First-principles data

At the r2SCAN+rVV10 level, amorphous Ti<sub>0.44</sub>Hf<sub>0.32</sub>Y<sub>0.24</sub>O<sub>1.88</sub> (remark: a learned potential made the glass; this method failed its lab check; its conductivities tend to be low) shows a Allen-Feldman thermal conductivity at 300 K of 0.920 W/(m K) and a thermal diffusivity at 300 K of 0.360 mm²/s. At the r2SCAN+rVV10 level, amorphous Si22Se78 (remark: a learned potential made the glass; this method failed its lab check; its conductivities tend to be low) shows a Allen-Feldman thermal conductivity at 300 K of 0.135 W/(m K) and a thermal diffusivity at 300 K of 0.113 mm²/s. According to r2SCAN+rVV10, an amorphous solid of 10.0% Ga, 30.0% Ge, 60.0% Se by atoms (remark: a learned potential made the glass; this method failed its lab check; its conductivities tend to be low) has a Allen-Feldman thermal conductivity at 300 K of 0.188 W/(m K) and a thermal diffusivity at 300 K of 0.132 mm²/s. At the r2SCAN+rVV10 level, amorphous Ti<sub>0.58</sub>Ta<sub>0.42</sub>O<sub>2.21</sub> (remark: a learned potential made the glass; this method failed its lab check; its conductivities tend to be low) shows a Allen-Feldman thermal conductivity at 300 K of 0.873 W/(m K) and a thermal diffusivity at 300 K of 0.355 mm²/s. According to r2SCAN+rVV10, amorphous Sb33Ge31S36 (remark: a learned potential made the glass; this method failed its lab check; its conductivities tend to be low) has a Allen-Feldman thermal conductivity at 300 K of 0.186 W/(m K) and a thermal diffusivity at 300 K of 0.129 mm²/s. At the r2SCAN+rVV10 level, amorphous Al56Lu33Si11 oxynitride with 50% N (remark: a learned potential made the glass; this method failed its lab check; its conductivities tend to be low) shows a Allen-Feldman thermal conductivity at 300 K of 0.808 W/(m K) and a thermal diffusivity at 300 K of 0.353 mm²/s. At the r2SCAN+rVV10 level, an amorphous solid of 25.0% Na2O, 75.0% SiO2 by moles (remark: a learned potential made the glass; this method failed its lab check; its conductivities tend to be low) shows a Allen-Feldman thermal conductivity at 300 K of 0.748 W/(m K) and a thermal diffusivity at 300 K of 0.384 mm²/s. At the r2SCAN+rVV10 level, amorphous In91Sn9 oxide (remark: a learned potential made the glass; this method failed its lab check; its conductivities tend to be low) shows a Allen-Feldman thermal conductivity at 300 K of 0.822 W/(m K) and a thermal diffusivity at 300 K of 0.331 mm²/s.